Relaxed structures from a DFT study of these cases:
- an O vacancy with added H near the interface of HfO2 on Ge(001)
- an O vacancy near the interface of HfO2 on Ge(001)

They can include metastable forms and reference structures, such as a clean host or a free molecule. Learned potentials proposed many of the starting structures, and made any amorphous part.

A periodic cell (Ge88H5Hf37O85, net moment 1 μB), relaxed in r2SCAN:
215
Lattice="11.3521 0 0 0 11.3521 0 -0.0988 -0.4446 27.7928" pbc="T T T"
Ge 0.255 2.432 0.498
Ge 5.776 7.941 0.54
Ge 11.042 8.731 0.464
Ge 2.583 0.066 0.615
Ge 5.036 3.213 0.631
Ge 3.216 4.982 0.63
Ge 8.057 5.516 0.577
Ge 8.734 11.243 0.724
Ge 9.757 6.997 1.695
Ge 7.015 9.756 1.734
Ge 4.145 1.364 1.934
Ge 1.39 4.067 1.941
Ge 6.845 4.048 2.047
Ge 4.12 6.852 1.952
Ge 1.251 9.87 1.966
Ge 10.024 1.359 2.099
Ge 11.223 5.571 3.161
Ge 5.598 11.197 3.197
Ge 2.708 8.377 3.272
Ge 8.418 8.381 3.256
Ge 2.713 2.649 3.44
Ge 8.421 2.71 3.365
Ge 5.557 5.552 3.469
Ge 11.304 11.212 3.52
Ge 7.005 1.216 4.7
Ge 9.852 4.187 4.708
Ge 1.29 6.932 4.667
Ge 4.179 9.801 4.672
Ge 4.135 4.089 4.814
Ge 7.024 7.001 4.755
Ge 9.805 9.754 4.768
Ge 1.363 1.276 4.89
Ge 5.605 2.652 6.142
Ge 2.698 5.536 6.14
Ge 11.254 8.328 6.131
Ge 5.585 8.4 6.135
Ge 11.255 2.743 6.168
Ge 8.445 5.585 6.154
Ge 2.808 11.188 6.192
Ge 8.4 11.192 6.155
Ge 9.832 1.285 7.537
Ge 7.023 4.117 7.521
Ge 4.144 6.958 7.519
Ge 1.339 9.751 7.526
Ge 4.217 1.26 7.611
Ge 1.324 4.138 7.606
Ge 9.868 6.95 7.615
Ge 7.009 9.784 7.582
Ge 8.46 2.738 8.944
Ge 5.572 5.529 8.917
Ge 11.266 11.182 8.911
Ge 2.786 2.717 8.985
Ge 11.263 5.523 9.042
Ge 2.73 8.343 8.952
Ge 8.462 8.406 9.003
Ge 5.61 11.167 9.012
Ge 1.33 1.245 10.298
Ge 7.069 1.287 10.308
Ge 7.006 6.944 10.315
Ge 4.189 4.163 10.424
Ge 1.328 6.973 10.422
Ge 4.159 9.713 10.375
Ge 9.86 4.09 10.459
Ge 9.91 9.814 10.451
Ge 5.68 2.678 11.711
Ge 2.713 11.162 11.695
Ge 8.534 -0.005 11.784
Ge -0.026 2.597 11.801
Ge 8.409 5.595 11.774
Ge 5.585 8.284 11.775
Ge 2.74 5.602 11.853
Ge -0.039 8.374 11.919
Ge 4.138 1.275 12.986
Ge 7.021 9.888 12.967
Ge 7.131 4.034 13.153
Ge 1.306 4.12 13.185
Ge 9.847 6.934 13.297
Ge 1.414 9.85 13.316
Ge 9.966 1.26 13.402
Ge 4.247 6.885 13.351
Ge 5.507 -0.173 14.328
Ge 2.924 2.776 14.424
Ge 8.134 8.323 14.402
Ge 9.034 3.238 14.532
Ge 5.373 5.012 14.478
Ge 10.784 5.016 14.477
Ge 3.172 8.713 14.62
O 6.751 7.236 14.657
Ge 0.226 0.03 14.882
O 4.357 3.611 15.117
O 4.396 10.01 15.184
H 6.277 0.573 15.43
H 2.273 1.995 15.585
H 11.247 5.252 15.906
O 5.999 5.229 16.132
O 8.128 8.823 16.139
O 8.643 3.024 16.247
O 3.206 5.616 16.264
O 2.649 8.444 16.263
O 10.987 10.635 16.35
O 8.595 5.956 16.7
Hf 6.748 7.131 16.713
O 0.2 7.708 16.948
O 5.105 8.037 17.22
O 2.28 10.727 17.313
O 4.472 0.722 17.43
Hf 2.035 6.743 17.409
Hf 4.268 9.828 17.435
O 5.888 3.023 17.466
Hf 7.623 4.231 17.51
Hf 4.306 4.484 17.512
O 8.417 0.487 17.671
O 6.268 10.407 17.688
O 2.621 3.202 17.818
Hf 0.628 9.526 17.828
Hf 6.417 1.161 18.042
O 0.483 5.506 17.98
Hf 8.272 9.806 17.971
Hf 2.642 1.173 18.128
Hf 10.022 6.806 18.127
O 6.019 5.591 18.433
O 7.771 7.771 18.482
O 10.049 8.933 18.457
O 0.577 1.541 18.616
Hf 9.788 1.611 18.757
O 3.198 5.694 18.776
O 2.049 8.234 18.838
O 10.442 3.591 18.935
O 8.011 2.713 18.991
O 8.502 5.299 19.024
Hf 1.052 3.878 19.083
O 4.137 9.894 19.496
O 10.132 -0.108 19.735
O 1.12 10.362 19.698
O 5.837 0.917 19.913
O 4.373 3.692 19.946
Hf 6.945 6.544 19.918
O 7.656 10.199 19.947
O 3.011 1.079 20.027
O 10.393 6.681 20.065
Hf 9.15 4.074 20.542
O 6.021 8.208 20.561
O 1.449 5.155 20.675
Hf 2.489 9.132 20.67
Hf 5.735 10.28 20.727
Hf 0.681 0.72 20.75
Hf 3.485 5.401 20.768
O 9.986 2.024 20.872
O 1.183 2.717 20.853
Hf 4.552 2.08 21.056
O 3.36 7.34 21.298
Hf 9.137 10.359 21.271
O 7.977 5.599 21.375
O 5.447 5.818 21.464
O 10.542 4.6 21.875
Hf 10.833 6.789 21.977
O 0.834 8.401 21.981
O 9.373 8.508 22
O 4.123 9.598 22.032
O 8.064 3.198 22.121
O 1.899 10.91 22.057
O 10.772 -0.172 22.285
O 5.374 0.374 22.341
Hf 5.107 7.766 22.377
O 8.171 0.311 22.454
Hf 1.048 3.976 22.476
O 3.079 4.451 22.544
O 3.244 1.822 22.576
O 5.378 3.215 22.681
Hf 6.775 4.652 22.749
O 6.749 9.361 22.713
Hf 9.494 1.918 22.876
O 0.191 2.168 23.326
Hf 3.539 -0.061 23.354
O 0.841 5.907 23.378
O 6.703 6.817 23.416
Hf 0.584 9.847 23.39
O 9.502 6.472 23.538
Hf 8.291 8.178 23.788
Hf 6.671 -0.182 23.944
Hf 3.78 3.287 24.047
O 4.535 7.557 24.319
O 2.395 9.802 24.265
O 10.318 9.041 24.437
O 9.378 3.393 24.489
O 1.749 3.721 24.587
O 9.366 0.912 24.698
O 7.208 4.718 24.708
O 4.912 10.497 24.699
O 2.939 1.412 24.957
O 6.813 1.589 24.973
O 4.659 4.818 25.003
O 7.956 9.905 24.965
O 0.305 -0.151 25.068
Hf 0.969 1.779 25.172
Hf 9.198 5.384 25.182
Hf 5.943 6.336 25.34
Hf 1.4 5.742 25.36
O 8.03 7.058 25.586
Hf 3.57 8.855 25.609
Hf 9.777 10.555 25.643
O 2.125 7.519 25.788
Hf 8.4 2.279 25.871
O 10.951 5.683 26.065
O 10.932 2.347 26.652
O 5.134 7.837 26.699
O 2.406 4.856 26.894
H 0.253 7.919 26.941
H 5.431 2.363 27.025
O 8.519 4.114 26.983
O 8.534 0.487 27.069
O 3.262 9.993 27.225
O 1.417 0.862 27.601
O 6.582 6.035 27.638
O 9.851 9.684 27.62

A periodic cell (Ge88H5Hf37O85, charge +3), relaxed in r2SCAN:
215
Lattice="11.3521 0 0 0 11.3521 0 -0.0988 -0.4446 27.7928" pbc="T T T"
Ge 10.983 8.862 0.436
Ge 0.413 2.501 0.481
Ge 2.64 0.059 0.635
Ge 3.309 5.053 0.572
Ge 8.083 5.551 0.607
Ge 5.798 7.978 0.551
Ge 8.649 0.072 0.727
Ge 5.106 3.274 0.686
Ge 9.754 7.089 1.688
Ge 7.011 9.841 1.734
Ge 4.165 1.42 1.946
Ge 1.467 4.172 1.913
Ge 10.057 1.492 2.035
Ge 4.127 6.923 1.957
Ge 1.237 9.93 1.961
Ge 6.876 4.134 2.117
Ge 11.247 5.654 3.131
Ge 5.607 11.265 3.216
Ge 2.7 8.445 3.267
Ge 8.421 8.474 3.255
Ge 2.755 2.758 3.438
Ge 8.466 2.79 3.379
Ge 11.299 -0.029 3.48
Ge 5.564 5.652 3.491
Ge 7.03 1.295 4.698
Ge 9.875 4.284 4.707
Ge 1.292 7.007 4.665
Ge 4.166 9.884 4.672
Ge 9.817 9.856 4.748
Ge 4.159 4.188 4.834
Ge 7.027 7.107 4.767
Ge 1.36 1.383 4.865
Ge 5.63 2.744 6.134
Ge 2.697 5.625 6.148
Ge 8.451 5.68 6.148
Ge 11.254 8.423 6.112
Ge 5.577 8.504 6.149
Ge 2.797 -0.065 6.178
Ge 8.414 -0.074 6.158
Ge 11.259 2.841 6.177
Ge 7.034 4.206 7.523
Ge 4.135 7.064 7.529
Ge 1.321 9.853 7.513
Ge 4.221 1.363 7.582
Ge 9.828 1.371 7.55
Ge 1.33 4.23 7.613
Ge 9.864 7.051 7.596
Ge 7.018 9.882 7.589
Ge 11.253 -0.082 8.928
Ge 5.565 5.621 8.906
Ge 5.623 -0.041 9.008
Ge 2.784 2.79 8.981
Ge 8.441 2.82 8.972
Ge 11.257 5.631 9.025
Ge 2.711 8.472 8.962
Ge 8.465 8.497 9.009
Ge 1.353 1.311 10.306
Ge 7.006 7.022 10.295
Ge 4.175 9.876 10.343
Ge 7.066 1.369 10.386
Ge 4.184 4.235 10.401
Ge 9.882 4.173 10.435
Ge 1.28 7.105 10.411
Ge 9.89 9.904 10.468
Ge 8.405 5.648 11.744
Ge 5.569 8.421 11.704
Ge 2.702 -0.076 11.788
Ge 11.271 2.6 11.79
Ge 5.635 2.81 11.808
Ge 2.7 5.677 11.772
Ge 8.526 0.064 11.873
Ge -0.031 8.518 11.963
Ge 6.947 9.964 13.014
Ge 4.181 1.353 13.085
Ge 1.14 4.279 13.077
Ge 7.176 4.093 13.203
Ge 9.811 7.03 13.235
Ge 4.114 7.071 13.173
Ge 1.356 10.016 13.413
Ge 10.036 1.259 13.471
Ge 5.72 5.655 14.301
Ge 8.078 8.341 14.425
Ge 5.457 -0.112 14.478
Ge 10.65 5.131 14.489
Ge 9.06 3.222 14.577
Ge 3.118 8.791 14.635
O 6.766 7.119 14.734
Ge 0.576 0.444 14.994
Ge 2.607 3.902 15.012
O 4.392 10.008 15.276
H 6.307 0.577 15.549
O 4.027 3.118 15.543
H 11.245 5.364 15.867
O 2.695 5.337 15.996
H 10.274 10.234 15.976
O 5.549 5.372 16.055
O 8.069 8.716 16.169
O 8.783 2.931 16.298
O 2.818 8.247 16.272
O 11.069 10.663 16.314
O 8.572 5.824 16.742
Hf 6.73 6.962 16.869
O 0.232 7.708 16.998
O 2.244 10.609 17.326
O 6.098 2.985 17.352
Hf 1.99 6.686 17.42
O 5.203 8.011 17.404
O 4.435 0.739 17.512
Hf 4.405 4.175 17.49
Hf 4.261 9.739 17.535
O 8.402 0.37 17.727
Hf 7.858 4.098 17.663
O 6.216 10.399 17.651
O 2.47 3.142 17.769
O 0.434 5.469 18.008
Hf 0.643 9.474 17.989
Hf 8.133 9.692 18.039
Hf 2.566 1.103 18.092
Hf 6.407 1.097 18.075
Hf 10.029 6.814 18.205
O 9.999 8.99 18.321
O 6.221 5.429 18.386
O 3.441 5.696 18.528
O 0.508 1.405 18.615
O 7.819 7.649 18.56
Hf 9.756 1.471 18.831
O 10.316 3.463 18.868
O 2.04 8.151 18.875
Hf 0.925 3.753 19.038
O 7.972 2.587 19.127
O 8.66 5.285 19.177
O 4.138 9.81 19.583
O 4.414 3.541 19.659
O 10.167 -0.212 19.831
O 1.123 10.254 19.807
O 5.825 0.791 19.932
O 2.919 1.003 19.991
Hf 6.977 6.412 20.015
O 7.633 10.081 19.983
O 10.541 6.943 20.07
O 1.564 5.059 20.484
Hf 3.551 5.319 20.574
O 6.045 8.082 20.626
Hf 9.137 3.925 20.663
Hf 0.685 0.656 20.817
O 1.136 2.658 20.802
Hf 2.483 9.029 20.788
Hf 5.745 10.169 20.848
O 9.989 1.955 20.929
Hf 4.518 1.985 20.962
O 3.356 7.205 21.278
Hf 9.123 10.27 21.318
O 5.457 5.694 21.432
O 7.952 5.446 21.481
O 10.639 4.664 21.702
Hf 10.847 6.802 22.027
O 0.85 8.401 22.135
O 9.361 8.434 22.085
O 4.079 9.451 22.126
O 1.88 10.859 22.135
O 5.34 0.275 22.343
O 8.149 3.121 22.324
O 3.17 4.273 22.306
O 10.724 -0.183 22.376
O 8.104 0.229 22.368
Hf 1.138 3.967 22.399
Hf 5.085 7.622 22.421
O 3.252 1.733 22.523
O 5.437 3.076 22.455
O 6.725 9.286 22.745
Hf 6.719 4.536 22.864
Hf 9.549 1.791 22.971
O 0.225 2.217 23.301
O 0.927 5.862 23.306
Hf 3.537 -0.11 23.407
O 6.733 6.696 23.467
Hf 0.543 9.87 23.531
O 9.562 6.403 23.604
Hf 3.885 3.158 23.923
Hf 8.293 8.107 23.862
Hf 6.698 -0.175 23.961
O 4.562 7.503 24.367
O 1.916 3.725 24.475
O 4.917 4.78 24.531
O 10.251 9.089 24.53
O 2.313 9.928 24.46
O 8.765 0.845 24.645
O 9.467 3.245 24.616
O 4.918 10.42 24.709
O 6.349 1.701 24.844
O 3.017 1.393 24.932
O 7.319 4.47 24.851
O 0.043 0.054 25.049
O 7.839 9.791 25.037
Hf 1.058 1.847 25.164
Hf 9.322 5.276 25.249
Hf 1.52 5.747 25.307
Hf 5.997 6.287 25.389
O 8.049 6.917 25.614
Hf 3.624 8.873 25.64
Hf 7.947 2.464 25.727
O 2.128 7.55 25.715
Hf 9.587 10.642 25.672
O 11.09 5.635 26.052
O -0.042 2.618 26.654
O 2.769 4.929 26.722
O 5.166 7.802 26.691
H 0.139 8.037 26.887
O 8.363 0.64 27.051
H 5.547 2.461 27.073
O 8.559 4.099 27.054
O 3.367 9.925 27.321
O 1.473 0.817 27.583
O 9.766 9.826 27.624
O 6.569 6.024 27.66

A periodic cell (Ge88H5Hf37O85, charge +3), relaxed in r2SCAN:
215
Lattice="11.3521 0 0 0 11.3521 0 -0.0988 -0.4446 27.7928" pbc="T T T"
Ge 10.98 8.86 0.419
Ge 0.416 2.494 0.472
Ge 5.795 7.976 0.534
Ge 2.641 0.056 0.627
Ge 3.312 5.043 0.566
Ge 8.078 5.548 0.59
Ge 8.651 0.069 0.703
Ge 5.111 3.261 0.679
Ge 9.759 7.079 1.677
Ge 7.02 9.831 1.726
Ge 4.173 1.406 1.943
Ge 1.476 4.155 1.916
Ge 10.061 1.478 2.026
Ge 4.136 6.911 1.951
Ge 1.241 9.917 1.95
Ge 6.885 4.123 2.106
Ge 11.255 5.641 3.129
Ge 5.616 11.25 3.215
Ge 2.707 8.43 3.262
Ge 8.431 8.461 3.251
Ge 2.768 2.739 3.443
Ge 8.474 2.779 3.375
Ge 11.306 -0.044 3.473
Ge 5.575 5.639 3.487
Ge 7.042 1.28 4.698
Ge 9.889 4.266 4.709
Ge 1.305 6.99 4.667
Ge 4.177 9.863 4.673
Ge 4.178 4.171 4.837
Ge 7.043 7.088 4.769
Ge 9.83 9.838 4.751
Ge 1.371 1.355 4.87
Ge 5.649 2.726 6.145
Ge 11.271 8.405 6.121
Ge 2.81 -0.096 6.19
Ge 8.427 -0.09 6.162
Ge 11.277 2.82 6.18
Ge 2.712 5.603 6.151
Ge 8.468 5.662 6.157
Ge 5.591 8.482 6.153
Ge 7.063 4.182 7.54
Ge 4.156 7.033 7.535
Ge 1.342 9.815 7.543
Ge 4.232 1.342 7.586
Ge 9.85 1.35 7.555
Ge 1.353 4.203 7.621
Ge 9.891 7.025 7.61
Ge 7.034 9.86 7.594
Ge 11.274 -0.097 8.941
Ge 5.58 5.591 8.919
Ge 5.633 -0.062 9.011
Ge 2.802 2.763 8.999
Ge 8.483 2.803 8.993
Ge 11.287 5.598 9.044
Ge 2.731 8.413 8.994
Ge 8.491 8.479 9.014
Ge 1.366 1.295 10.336
Ge 7.039 6.989 10.291
Ge 4.189 9.843 10.348
Ge 7.095 1.341 10.377
Ge 4.209 4.198 10.427
Ge 9.945 4.137 10.48
Ge 1.319 7.021 10.472
Ge 9.924 9.879 10.479
Ge 8.444 5.624 11.749
Ge 5.605 8.397 11.691
Ge 2.689 -0.131 11.8
Ge 5.671 2.771 11.813
Ge 8.565 0.067 11.87
Ge -0.023 2.571 11.886
Ge 2.733 5.577 11.874
Ge 0.018 8.498 11.97
Ge 4.187 1.299 13.039
Ge 6.992 9.949 12.977
Ge 7.216 4.063 13.207
Ge 9.859 7.015 13.224
Ge 4.154 7.058 13.162
Ge 1.244 4.156 13.296
Ge 10.062 1.206 13.527
Ge 1.329 10.022 13.473
Ge 5.796 5.684 14.259
Ge 5.484 -0.161 14.437
Ge 8.159 8.376 14.406
Ge 10.682 5.125 14.495
Ge 9.108 3.203 14.596
Ge 3.137 8.781 14.587
O 6.841 7.145 14.69
Ge 0.488 0.358 15.204
O 4.434 9.964 15.265
H 6.337 0.548 15.499
O 4.14 3.115 15.635
Ge 2.39 3.686 15.583
H 11.214 5.402 15.891
H 4.277 2.205 15.992
O 5.698 5.381 16.021
O 2.92 5.291 16.128
O 2.83 8.207 16.214
O 8.053 8.734 16.164
O 8.884 2.936 16.346
O 11.043 10.76 16.505
O 8.606 5.853 16.743
Hf 6.809 7.015 16.823
O 0.215 7.73 17
O 4.403 0.976 17.348
O 6.146 3.045 17.344
O 2.334 10.558 17.331
O 2.243 3.107 17.396
Hf 2.002 6.738 17.425
O 5.179 7.911 17.399
Hf 4.546 4.405 17.526
Hf 4.271 9.624 17.509
Hf 7.899 4.119 17.643
O 6.164 10.42 17.63
O 8.342 0.428 17.691
Hf 0.535 9.542 17.898
Hf 2.53 1.039 18.032
Hf 6.372 1.134 18.033
O 0.471 5.47 17.968
Hf 8.179 9.758 17.983
Hf 10.035 6.821 18.217
O 6.217 5.458 18.379
O 9.968 8.944 18.427
O 7.8 7.687 18.541
O 0.515 1.49 18.621
O 3.439 5.77 18.583
Hf 9.745 1.51 18.757
O 2.068 8.188 18.841
O 10.311 3.526 18.867
Hf 0.897 3.752 19.01
O 7.988 2.621 19.124
O 8.636 5.314 19.174
O 4.141 9.836 19.548
O 4.302 3.57 19.575
O 10.126 -0.174 19.749
O 1.106 10.313 19.735
O 5.781 0.834 19.879
O 2.916 1.028 19.921
O 7.612 10.117 19.926
Hf 6.965 6.455 20.006
O 10.558 6.877 20.076
O 1.52 5.067 20.47
Hf 3.496 5.364 20.604
O 6.024 8.114 20.602
Hf 9.118 3.948 20.66
Hf 2.458 9.07 20.727
Hf 0.656 0.685 20.778
O 1.148 2.676 20.788
Hf 5.738 10.201 20.81
Hf 4.48 2.021 20.914
O 9.992 1.975 20.894
O 3.318 7.243 21.285
Hf 9.113 10.275 21.255
O 5.431 5.724 21.405
O 7.929 5.468 21.47
O 10.611 4.655 21.738
Hf 10.848 6.808 22.026
O 9.333 8.439 22.035
O 0.826 8.429 22.089
O 4.063 9.487 22.082
O 1.861 10.884 22.088
O 10.705 -0.174 22.317
O 8.098 0.226 22.323
O 5.333 0.303 22.303
O 8.125 3.127 22.3
O 3.144 4.282 22.302
O 5.412 3.105 22.397
Hf 1.11 3.967 22.395
Hf 5.065 7.662 22.402
O 3.24 1.743 22.484
O 6.701 9.304 22.715
Hf 6.694 4.554 22.842
Hf 9.533 1.796 22.933
O 0.211 2.215 23.282
O 0.93 5.876 23.296
Hf 3.528 -0.105 23.363
O 6.714 6.717 23.442
Hf 0.53 9.89 23.487
O 9.551 6.422 23.589
Hf 8.279 8.121 23.828
Hf 6.688 -0.161 23.923
Hf 3.875 3.159 23.898
O 4.547 7.516 24.346
O 2.304 9.927 24.414
O 1.904 3.725 24.464
O 4.909 4.785 24.499
O 10.237 9.103 24.482
O 8.745 0.849 24.608
O 9.454 3.251 24.59
O 4.908 10.434 24.671
O 6.334 1.722 24.802
O 7.308 4.484 24.824
O 3.005 1.395 24.896
O 0.028 0.06 25.015
O 7.824 9.8 25.003
Hf 1.048 1.848 25.147
Hf 9.309 5.286 25.228
Hf 1.517 5.751 25.301
Hf 5.987 6.299 25.367
O 8.033 6.93 25.586
Hf 3.61 8.885 25.617
Hf 9.572 10.646 25.642
Hf 7.934 2.473 25.696
O 2.123 7.556 25.709
O 11.08 5.637 26.029
O -0.044 2.612 26.645
O 2.761 4.93 26.719
O 5.154 7.805 26.674
H 0.135 8.034 26.869
O 8.361 0.638 27.024
O 8.547 4.104 27.025
H 5.553 2.448 27.065
O 3.362 9.939 27.293
O 1.473 0.81 27.57
O 6.566 6.024 27.639
O 9.764 9.824 27.593

A periodic cell (Ge88H5Hf37O85, charge +3), relaxed in r2SCAN:
215
Lattice="11.3521 0 0 0 11.3521 0 -0.0988 -0.4446 27.7928" pbc="T T T"
Ge 10.978 8.839 0.43
Ge 0.36 2.496 0.47
Ge 2.615 0.072 0.616
Ge 3.255 5.034 0.621
Ge 8.068 5.541 0.585
Ge 5.785 7.978 0.551
Ge 8.652 0.052 0.689
Ge 5.061 3.261 0.669
Ge 9.74 7.07 1.68
Ge 6.999 9.838 1.722
Ge 4.136 1.413 1.948
Ge 1.423 4.139 1.942
Ge 1.224 9.923 1.948
Ge 10.028 1.47 2.033
Ge 4.111 6.914 1.954
Ge 6.849 4.117 2.087
Ge 11.217 5.637 3.141
Ge 8.401 8.459 3.244
Ge 5.584 11.253 3.207
Ge 2.68 8.434 3.261
Ge 8.432 2.775 3.366
Ge 11.273 -0.052 3.474
Ge 2.717 2.725 3.453
Ge 5.545 5.632 3.479
Ge 7.001 1.282 4.695
Ge 9.841 4.263 4.704
Ge 1.27 6.994 4.662
Ge 9.79 9.835 4.748
Ge 4.144 9.869 4.667
Ge 4.133 4.172 4.827
Ge 7.003 7.089 4.757
Ge 1.325 1.353 4.873
Ge 5.6 2.726 6.135
Ge 2.674 5.608 6.147
Ge 8.422 5.661 6.143
Ge 11.231 8.404 6.114
Ge 5.553 8.485 6.142
Ge 2.768 -0.091 6.177
Ge 8.383 -0.091 6.157
Ge 11.226 2.819 6.176
Ge 7.009 4.189 7.521
Ge 4.111 7.05 7.527
Ge 1.296 9.834 7.519
Ge 4.184 1.342 7.578
Ge 9.8 1.35 7.552
Ge 1.305 4.204 7.609
Ge 9.839 7.026 7.593
Ge 6.984 9.865 7.59
Ge 11.226 -0.1 8.934
Ge 5.536 5.602 8.9
Ge 5.571 -0.064 9.011
Ge 2.75 2.76 8.986
Ge 8.414 2.8 8.971
Ge 11.234 5.603 9.022
Ge 2.688 8.457 8.966
Ge 8.445 8.483 8.999
Ge 1.326 1.28 10.33
Ge 6.986 7.005 10.277
Ge 7.02 1.352 10.368
Ge 9.871 4.134 10.441
Ge 4.157 4.212 10.392
Ge 1.254 7.088 10.401
Ge 4.123 9.867 10.379
Ge 9.867 9.883 10.471
Ge 8.392 5.629 11.715
Ge 5.558 8.407 11.693
Ge 8.482 0.053 11.846
Ge 11.252 2.559 11.828
Ge 5.6 2.787 11.803
Ge 2.669 5.651 11.753
Ge 2.629 -0.103 11.861
Ge -0.036 8.506 11.964
Ge 6.931 9.95 13.008
Ge 4.133 1.359 13.11
Ge 1.13 4.266 13.093
Ge 4.11 7.034 13.137
Ge 7.163 4.078 13.164
Ge 9.803 7.003 13.198
Ge 9.964 1.214 13.484
Ge 1.254 10.006 13.518
Ge 5.735 5.644 14.272
Ge 8.11 8.337 14.388
Ge 5.439 -0.122 14.458
Ge 10.627 5.12 14.482
Ge 9.031 3.211 14.554
Ge 3.108 8.737 14.592
O 6.763 7.131 14.69
Ge 2.634 3.963 15.012
Ge 0.289 0.364 15.227
O 4.366 9.992 15.259
H 6.291 0.556 15.537
O 4.029 3.129 15.518
H 11.233 5.382 15.851
O 5.617 5.324 16.025
O 2.733 5.305 16.126
O 8.124 8.657 16.148
O 2.86 8.191 16.24
H 2.25 10.701 16.229
O 8.74 2.901 16.275
O 10.931 10.764 16.617
O 8.571 5.785 16.698
Hf 6.78 6.945 16.814
O 0.183 7.803 17.064
O 2.27 10.553 17.186
O 6.021 2.944 17.4
O 5.209 7.924 17.401
O 4.448 0.62 17.515
Hf 4.388 4.241 17.514
Hf 1.96 6.796 17.477
Hf 4.371 9.661 17.509
Hf 7.778 4.07 17.611
O 6.29 10.33 17.605
O 8.414 0.38 17.733
O 2.621 3.06 17.882
Hf 8.225 9.704 17.945
Hf 6.423 1.063 18.049
O 0.458 5.477 17.974
Hf 0.375 9.61 18.09
Hf 10.025 6.728 18.206
Hf 2.638 1.045 18.262
O 6.181 5.429 18.359
O 7.799 7.638 18.503
O 0.609 1.533 18.618
O 3.367 5.712 18.592
O 9.942 8.832 18.623
Hf 9.85 1.489 18.747
O 10.411 3.489 18.884
O 1.943 8.233 18.93
Hf 1.022 3.787 19.042
O 8.054 2.597 19.053
O 8.612 5.237 19.092
O 4.214 9.825 19.532
O 1.486 10.577 19.591
O 10.397 -0.291 19.66
O 4.492 3.64 19.777
O 5.901 0.826 19.92
O 7.697 10.114 19.914
Hf 6.973 6.429 19.963
O 3.104 1.133 20.106
O 10.497 6.698 20.089
O 1.564 5.083 20.547
Hf 9.203 3.952 20.588
Hf 3.561 5.358 20.642
O 6.093 8.12 20.592
Hf 2.536 9.109 20.748
Hf 0.748 0.727 20.825
O 10.014 1.867 20.833
O 1.181 2.695 20.829
Hf 5.822 10.204 20.821
Hf 4.67 2.062 21.044
Hf 9.233 10.244 21.191
O 3.408 7.282 21.254
O 8.029 5.493 21.403
O 5.503 5.74 21.433
O 10.634 4.583 21.798
Hf 10.865 6.773 22.017
O 9.373 8.439 22.02
O 0.834 8.452 21.997
O 4.139 9.525 22.079
O 1.925 10.883 22.094
O 8.16 3.099 22.186
O 10.777 -0.189 22.297
O 8.181 0.15 22.312
O 5.425 0.32 22.337
Hf 1.149 3.978 22.44
O 3.187 4.372 22.416
Hf 5.137 7.679 22.405
O 3.344 1.79 22.563
O 5.467 3.187 22.602
O 6.724 9.27 22.742
Hf 6.84 4.59 22.798
Hf 9.559 1.781 22.897
O 0.237 2.17 23.279
O 0.931 5.9 23.312
Hf 3.591 -0.075 23.39
O 6.74 6.692 23.453
Hf 0.578 9.87 23.477
O 9.548 6.401 23.561
Hf 8.31 8.11 23.825
Hf 6.751 -0.184 23.94
Hf 3.876 3.225 24.014
O 4.584 7.529 24.34
O 2.36 9.912 24.383
O 9.438 3.26 24.531
O 1.86 3.726 24.509
O 10.285 9.075 24.465
O 8.845 0.828 24.592
O 4.955 10.448 24.688
O 7.288 4.497 24.786
O 3.006 1.409 24.949
O 6.425 1.661 24.855
O 4.762 4.792 24.897
O 0.096 0.007 25.012
O 7.879 9.781 25.016
Hf 1.045 1.83 25.17
Hf 9.299 5.295 25.226
Hf 1.503 5.759 25.333
Hf 5.977 6.299 25.394
O 8.072 6.934 25.591
Hf 3.634 8.885 25.621
Hf 9.634 10.616 25.639
Hf 8.011 2.432 25.709
O 2.153 7.557 25.719
O 11.051 5.671 26.031
O 11.2 2.551 26.632
O 5.159 7.822 26.69
O 2.55 4.901 26.831
H 0.139 8.015 26.883
O 8.405 0.624 27.006
O 8.533 4.103 27.008
H 5.482 2.427 27.06
O 3.337 9.965 27.274
O 1.447 0.837 27.566
O 6.572 6.043 27.646
O 9.774 9.807 27.598
